crystal  space group  system  functional  density of states within about 0.2 eV of the Fermi level [states/eV per atom]
TiTaAl6  Cmmm  +3% biaxial strain in the (001) plane, other dimensions held  PW91  0.300
In2GaTe2Se  Immm  -  r²SCAN+rVV10  0.343